We ran HISS on the Si vacancy near the interface of an Al2O3 layer on 4H-SiC(0001) (4.0 Å into the 4H-SiC from interface 2, the C face, (000-1), of 4H-SiC against Al2O3, at a site bonded to 4 C, Fermi level at the VBM of 4H-SiC, against Si) (remark: one site in one model; the defect moves or rebonds away from this site; includes a wider rearrangement of the stack; involves a charge that breaks a bond of the interface's own; not converged with the cell's size; not checked against measurements) and found that its formation energy (charge -2) is 9.84 eV and its formation energy (charge -3) is 12.48 eV.

When V_As near the Al2O3/As-terminated In0.5Ga0.5As(001) interface (1.1 Å into the In0.5Ga0.5As from interface 1, the upper As-terminated (001) face of In0.5Ga0.5As against Al2O3, at a site bonded to 1 Al + 1 Ga + 1 In, Fermi level at the VBM of In0.5Ga0.5As, against grey As) is calculated with r2SCAN meta-GGA (remark: one site in one model; not converged with the cell's size; not checked against measurements), the formation energy (charge +3) is 1.07 eV, the formation energy (charge +2) is 1.34 eV and the formation energy (charge +1) is 0.94 eV.